Computed values

## stishovite (SiO2) in P42/mnm, (001) surface, 5.4 Å film
HSE06@PBE results
ionization energy: 9.27 eV
measured: SiO2 (amorphous): ionisation energy = 9.4 eV

## ilmenite-type potassium metaantimonate
r2SCAN results
formation energy from the elements: -1.84 eV atom⁻¹

## Rh2O3(II)-type indium oxide (010) surface, thickness t = 5.6 Å
HSE06@PBE results
theoretical bandgap energy: 1.89 eV
measured: bulk In2O3 (Ia-3): band gap = 2.6 eV

## Li3AuS2 (010) surface in No. 72, thickness t = 5.6 Å
PBEsol results
surface energy per unit area: 0.59 J m-2

## strontium tellurite in No. 11
PBEsol results
remark: doubtful
me*: 1.25 m₀

## Al3In in No. 221
PBE results
formation energy from the elements: 0.16 eV atom⁻¹

## ZrO2, (010) film, about 8 Å thick, with Sn for the outermost Zr
r2SCAN results
E_vac − E_CBM: 4.10 eV

## hexagonal lanthanum oxide (0001) surface, thickness t = 6.2 Å
PBE results
ionization energy: 5.61 eV

## TaWS3Te in No. 156, neutral vacancy on the Te sublattice, 24-site supercell, all Δμ = 0 relative to the elemental phases
r2SCAN+rVV10 results
formation energy: 2.13 eV

## NaCuO2 in C2/m, (100) surface, 8.6 Å film
MACE-MPA-0 (machine-learned potential) results
surface energy per unit area: 0.25 J m-2

## B11 TiAg (110) surface in No. 129, thickness t = 4.1 Å
EAM (force field) results
surface energy per unit area: 1.22 J m-2

## Ga2Al2As3P in No. 6, Fe at the Ga position (next to 2 As and 2 P), 1-in-8 replacement
PBEsol results
a: 6.508 Å
b: 3.958 Å
c-axis lattice parameter: 6.843 Å
mean distance between the dopant and its 4 nearest neighbours: 2.361 Å
relative variation of the volume per atom: -0.485 %

## LaY (11-20) surface in No. 156, thickness t = 5.5 Å
PBE results
surface energy per unit area: 0.93 J m-2

## cobalt, (111)-oriented film, roughly 8 Å in thickness, outermost Co sites occupied by Rh
PBE+rVV10L results
E_vac − EF: 5.27 eV

## TiGeO4 in No. 30, Al at the Ti position, 1-in-4 replacement
LDA results
substitution energy E_sub: 2.66 eV

## TiNbN2 (11-20) surface in No. 156, thickness t = 9.6 Å
PBE results
theoretical bandgap energy: 0.00 eV

## Sb4SeSTe4 in No. 6, 2D form, 2L
HSE06 results
theoretical bandgap energy: 0.74 eV

## Na6SbBi (11-20) surface in No. 187, thickness t = 8.1 Å
PBE+D3 results
remark: doubtful: it includes the strain energy of another functional's geometry
surface energy per unit area: 0.55 J m-2

## ZrN in Immm, Hf substituting for Zr, under +3% of biaxial strain in the (110) plane, 6.25% Hf
r2SCAN results
DOS near EF (about ±0.4 eV): 0.315 states/eV per atom

## YScTaNbO8 in No. 3
MACE-MPA-0+D3(BJ) (machine-learned potential) results
mean atomic volume: 12.3 Å³/atom

## rock-salt yttrium monoselenide
r2SCAN results
DOS near EF (about ±0.4 eV): 0.476 states/eV per atom

## TaAsP (010) surface in No. 12, thickness t = 6.7 Å
PBEsol results
DOS near EF (about ±0.2 eV): 0.379 states/eV per atom

## SnGe3 (11-20) surface in No. 160, 8.3-Å-thick slab passivated with hydrogen
PBEsol results
E_vac − E_CBM: 3.72 eV

## Al2BN3 in Cmc21, (100) surface, 4.5 Å film
PBE results
surface energy per unit area: 2.66 J m-2